Calculated properties

r2SCAN gives a (110)-oriented ordered CdS₀.₇₅Se₀.₂₅ surface (space group No. 31) (10.9-Å-thick slab) an electron affinity χ of 4.24 eV.

rev-vdW-DF2 predicts that a two-dimensional structure of NbO₂I (space group No. 62) (N = 2 layers) has an electron affinity χ of 5.03 eV.

HISS predicts that a sheet of Ca2MnI6 has an electron affinity χ of 2.56 eV.

PBEsol predicts that a (010)-oriented Ba₃MoO₆ surface (space group No. 12) (6.0-Å-thick slab) has an electron affinity χ of 1.71 eV.

PBEsol+D3(BJ) gives a (010)-oriented CsGaCl₃ surface (space group No. 2) (19.9-Å-thick slab) an electron affinity χ of 2.12 eV.

PBEsol gives the (11-20) surface of CsLuTe2 (space group R-3m) (8.8 Å film) an electron affinity χ of 2.61 eV.

HSE12s gives a (110)-oriented MnSn₄Te₅ surface (space group No. 79) (13.8-Å-thick slab) (remark: not the ground state) an electron affinity χ of 3.72 eV.

rVV10 predicts that a two-dimensional structure of SnHfSe₃ (space group No. 11) (1-layer-thick film) has an electron affinity χ of 4.82 eV.